Computed values

MoNi4 (I4/m), (101) surface, 8.9 Å film / BEEF-vdW / work function 4.9 eV
CrNi4 (001) (I4/m), 3.4 Å film / v2-sregTM / work function 4.7 eV
Ba5Sr2, (11-20) slab, about 10 Å thick ({110} on the underlying cubic axes), with K for the outermost Ba / GGA-PBEsol / work function 2.4 eV
LaScIn (100) (P4/nmm), 9.4 Å film / GGA-PBEsol / work function 3.0 eV